Simulation summary

amorphous InGaZnO4, O atom (neighbours Ga at 1.86 Å (which has 4 O), Zn at 1.95 Å (4 O), In at 2.10 Å (5 O)), defect-free, quenched sample 1, 1 eV broadening, energy scale calibrated to ZnO's measured peak
functional: r2SCAN with half a core hole
remark: not checked against measurements; a learned potential made the glass
O K-edge XANES peak height (absolute cross section, peak 1 of 3): 0.91 Mb
cross section at the 2nd of 3 maxima in the O K-edge NEXAFS: 0.87 Mb
O K-edge XANES intensity at the top of peak 3 of 3 (as a cross section): 0.86 Mb